Compound & Space group & Case & Theory & Remark & Result \\
\hline
β-Ga2O3 & C2/m & Zn on Ga's site next to Zr on Ga's site, charge +1, spin 1/2, on the Ga site with 4 O at a mean 1.84 Å and the Ga site with 6 O at a mean 2.00 Å, about C1 symmetry, nucleus: Ga with 4 O at 1.83 to 1.87 Å, 3.19 Å from the atom with the most spin & HSE06 hybrid DFT & - & CQ(⁶⁹Ga) 19.4 MHz; asymmetry of the EFG tensor 0.82; ∫(ρ↑ − ρ↓) dV over the atom's Voronoi cell -0.003 electrons; net s-electron spin within the atom's projector augmented-wave sphere -0.002 electrons; p-projected spin magnetization within the atom's PAW sphere -0.003 electrons; atomic d spin population ρd (PAW sphere) 0.001 electrons \\
alpha-Al2O3 & R-3c & Ga on Al's site next to Ga on Al's site, charge -1, spin 1/2, about C1 symmetry, nucleus: Ga with 4 O at 1.98 to 2.27 Å, part of the defect and with the most spin & PBEsol on HSE06 geometries & this charge is never the stable one & CQ(⁶⁹Ga) 21.5 MHz; ∫(ρ↑ − ρ↓) dV over the atom's Voronoi cell 0.366 electrons \\